rev-vdW-DF2 predicts that the reaction CH3OH* → CH2OH* + H* on Ru(10-15) precovered with 1.2 DMPD per nm² (1.69 nm² cell, dmpd: 2,4-dimethylpentadienyl) (remark: this method missed its lab check on clean surfaces' barriers; the clean surface's cell may differ in width) has a transition-state destabilisation relative to the clean surface, both energies referenced to the gas (positive = less stable) of 0.19 eV.
RPBE//rev-vdW-DF2 gives the dissociation of adsorbed CH3CH2I into adsorbed C2H5 and I on Mo(110) with 2.3 preadsorbed Cp ligands per nm² (lateral cell area: 1.75 nm²) (remark: the clean surface's cell may differ in width) a transition-state destabilisation relative to the clean surface, both energies referenced to the gas (positive = less stable) of 0.48 eV.